Simulation summary

Task: estimate the rev-vdW-DF2 result for the CCHCO* fragmentation step giving CHC* + CO* on an Ir(211) slab.
Answer: d(C–C) at the saddle point for the bond being cleaved 1.74 Å, transition-state imaginary-mode wavenumber with immobile slab atoms, sign dropped 425 cm-1, q_ads(TS), net Bader charge -0.58 e and zero-point energy contribution to the forward activation barrier -0.06 eV

Q: What does r2SCAN meta-GGA give for polar orthorhombic (Pca21) HfO2 with La on 3.12% of the cation sites and Nb on 3.12% of the cation sites (stress-free, one quasi-random Hf30LaNbO64 cell, single domain, axis 1 the long one and 3 along the polarization as counted from fluorite) (remark: not checked against measurements)?
A: The piezoelectric charge coefficient (d33) is -1.7 pm/V, the piezoelectric charge coefficient (d31) is -5.0 pm/V, the piezoelectric charge coefficient (d32) is -1.5 pm/V, the piezoelectric charge coefficient (d15) is -3.7 pm/V, the piezoelectric charge coefficient (d24) is 7.2 pm/V and the substrate-clamped piezoelectric response d33,f along c is -3.56 pm/V.

Task: estimate the scalar-relativistic CCSD(T) result for an isolated pair of neutral Na and S atoms (lowest electronic state found, relative to the separate atoms) (remark: not checked against measurements).
Answer: interatomic potential at 0.125 Å 9077.7 eV, interatomic potential at 0.15 Å 6692.9 eV, interatomic potential at 0.2 Å 3941.7 eV, interatomic potential at 0.25 Å 2478.9 eV, interatomic potential at 0.3 Å 1649.0 eV and interatomic potential at 0.35 Å 1156.3 eV

Q: What does a collision-limit estimate on ωB97M(2)//PBE0-D3(BJ) give for the gas-phase reaction Li(hfac) → Li + hfac (hfac: hexafluoroacetylacetonato) (remark: not checked against measurements)?
A: The upper limit of log10 k∞ (k∞ in s⁻¹) at 200 °C is -40.4, the upper limit of log10 k∞ (k∞ in s⁻¹) at 300 °C is -30.3 and the upper limit of log10 k∞ (k∞ in s⁻¹) at 400 °C is -23.2.

Q: What does LAK give for Ni2BaP2 (space group I4/mmm, tetragonal) (r2SCAN structure)?
A: The Fermi velocity averaged over the Fermi surface is 5.26 ×10⁵ m/s.

Q: What does ωB97M(2) with measured sublimation enthalpies give for the reaction Rh(EtCp)(chd)(g) + 9/4 CH3CH2OH(g) → Rh(s) + 9/4 CH2CO(g) + 13/2 C2H4(g) (chd: 1,3-cyclohexadiene) (remark: the same calculation in ωB97M-V missed its lab check)?
A: The heat of reaction at 298 K (ΔH) is 6.48 eV.

Q: What does HSE06 on r2SCAN geometries give for a Ga atom (neighbours O at 1.81, 1.85 and 1.94 Å; nearest metal Ga at 2.97 Å; 1.79 Å from the defect) with the most spin in its sphere at an O vacancy holding two H (charge +1; as H2; the missing O was bonded to 1 In and 2 Ga; nearest metals Ga at 1.8 Å, In at 2.1 Å, Ga at 3.0 Å, Ga at 3.0 Å and Ga at 3.2 Å) in indium gallium oxide (amorphous, 1 In per 1 Ga) (remark: a learned potential made the glass; it may ionize in a larger cell; this form is never the stable one in HSE06)?
A: The s-like net spin within the atom's PAW radius is 0.098 electrons, the spin-up minus spin-down p occupancy of the atom's PAW sphere is 0.091 electrons and the d-projected spin population within the atomic PAW sphere is 0.006 electrons.

Task: estimate the HSE06 hybrid DFT result for bismuth-doped HfO2 in the polar Pca2_1 phase, Bi on 12.5% of cation sites with compensating V_O on 3.12% of O sites (stress-free, one quasi-random Hf28Bi4O62 cell) (remark: not checked against measurements).
Answer: Hill-averaged bulk modulus 164 GPa and GH 86 GPa